| Formula | Space group | Functional | ε_1 at 633 nm | Im(ε) at 633 nm |
|---|---|---|---|---|
| Mg8NiCu2 | C2/m | r²SCAN | -23 | 21 |